DFT results

With PBE+rVV10L, we obtain for B2 WMo [Pm-3m] (-0.75% biaxial strain in the (001) plane) a calculated VBM–CBM gap of 0.00 eV.

With HSE06 hybrid DFT, we obtain for a two-dimensional (2D) nanosheet of ordered Hf<sub>0.5</sub>Zr<sub>0.5</sub>Se<sub>2</sub> (uniaxial strain ε<sub>xx</sub> = +2%, x ∥ shortest lattice vector) a calculated VBM–CBM gap of 1.02 eV.